compound  symmetry  case  method  remark  result
Cu₂SnSSe₂(110) surface  Cmc2₁, orthorhombic  5.9 Å film  DFT-PBEsol  -  ionization energy 5.08 eV
monoclinic Sc₂O₃  -  Ru_Sc defect (site 2 of 3), 1 in 12  DFT-PBEsol  -  calculated HOMO-LUMO energy gap ΔE_HL 0.585 eV
CaRhAl₅  P4/mmm, tetragonal  -  rev-vdW-DF2  -  DOS within ~0.4 eV of E_F 0.349 states/eV per atom
Fe₆CoPt₂Ni(110) surface  P4mm, tetragonal  7.7 Å film  HSEsol  -  E_vac − E_F 4.81 eV
CrCo3  -  (0001) film, about 8 Å thick, with Ni for the outermost Co  PBEsol+DMFT  -  largest long-lived d-shell local moment in the paramagnetic state 2.856 μ_B; largest equal-time local magnetic moment of any d shell 3.348 μ_B
HfCu₈In₃  P3m1, trigonal  Hf_Cu⁰ defect (site 4 of 4), 36-atom cell, from the pure elements  DFT-PBEsol  -  formation enthalpy 1.18 eV
Co₄Pd  P3̄m1, trigonal  -  DFT-PBEsol  without LO-TO splitting  highest phonon wavenumber at q = 0 (without LO–TO splitting) 306 cm⁻¹
Ca₃VN₃(001) surface  Cmcm, orthorhombic  5.0 Å film  DFT-HSE06  -  calculated smallest direct gap 1.646 eV
ScOCl  Pmmn, orthorhombic  2D slab, 1 layer  HSE06+D3  -  calculated smallest direct gap 6.074 eV
SrAg₂GaSi(100) surface  I4mm, tetragonal  4.4 Å film  HISS  doubtful  DOS within ~0.2 eV of E_F 0.324 states/eV per atom
Y₂IrRh₃Ge₄  P4̄m2, tetragonal  Irᵢ⁰ defect, 30-atom cell, from the pure elements  PET-OMAD-S (machine-learned potential)  -  formation enthalpy 2.50 eV
Ti₂W₃N₅  P6̄m2, hexagonal  V_W⁰ defect (site 1 of 2), 40-atom cell, from the pure elements  DFT-PBEsol  -  formation enthalpy 3.00 eV